[CCSD(T) at the basis limit] σ-bond insertion of SiH(OH) into H₃Si–Br: complex binding energy = 14.14 kJ/mol, activation barrier for insertion = 14.51 kJ/mol, ΔE_rxn = -189.40 kJ/mol
[r²SCAN (our DFT code, free layers: 2, k points: 12, layers: 4)] O/Re/Ir/Re(0001) at -1% strain: adsorption energy E_ads of O at 1/4 monolayer = -3.71 eV, perpendicular O vibrational frequency at 1/4 ML = 536 cm-1
[the mean of r²SCAN and BEEF-vdW] O on Pt(111) under +1% strain: adsorption energy E_ads of O at 1/4 monolayer = -1.16 eV, oxygen adsorption energy for the coverage step from 1/4 to 1/2 ML = -0.67 eV, adsorption-induced work-function shift ΔΦ at θ = 1/4 ML = 0.14 eV, perpendicular O vibrational frequency at 1/4 ML = 442 cm-1, swap energy of the two topmost layers of the oxygen-covered surface = 0.00 eV atom⁻¹
[r²SCAN] Σ11(113) GB in Co with interstitial B at site 1: segregation energy per defect = -1.61 eV, γ_GB = -1.97 J m⁻², grain boundary excess volume = 0.280 Å, area-specific resistance = 0.583 fΩ m²
[BEEF-vdW (VASP)] O_ads on V(110) (O₂ dose 1.4 L, dosing temperature 350 K): adsorption energy of the last-adsorbed oxygen atoms = -4.86 eV, adsorption energy averaged over all adsorbed O atoms = -4.90 eV
[r²SCAN] S for Si in plane 1 (site 3, with 6 Ti and 2 Si as neighbours) at a contact of amorphous Ti0.50Si0.50 on Si, sample 11: dopant-induced volume change ΔV = 4.49 Å³, residual ΔE after dopant removal = 1.20 eV, magnitude of the irreversible volume change left after dopant removal = 0.14 Å³
[PET-MAD (a learned potential)] Σ5 (210) symmetric tilt grain boundary in molybdenum: γ_GB = 1.943 J m⁻², grain boundary excess volume = 0.192 Å
[CCSD(T) at the basis limit] HF + F(HO)₂Si-OH reaction: energy barrier = 0.684 eV, ΔE_rxn = -0.403 eV